Computed values

We ran LDA on the (10-10) surface of CoAuCuSn3 (P-3m1) (3.5 Å film) and found that its average DOS within approximately ±0.2 eV of the Fermi level is 0.875 states/eV per atom.
We ran HSE06 on the (10-11) surface of Ni2AuIn4 (R-3m) (3.6 Å film) (remark: doubtful) and found that its average DOS within approximately ±0.2 eV of the Fermi level is 0.404 states/eV per atom.
We ran PBEsol on the (100) surface of Cr2CoC (Pnma) (7.7 Å film) and found that its average DOS within approximately ±0.2 eV of the Fermi level is 1.114 states/eV per atom, its near-E_F spin polarization is 6.70 % and its maximum atom-resolved spin moment is 1.169 Bohr magnetons.
When a (100)-cut slab of Y2Pd2In (roughly 8 Å in thickness, outermost Pd sites occupied by Cu) is calculated with HSE06, the average DOS within approximately ±0.2 eV of the Fermi level is 0.564 states/eV per atom.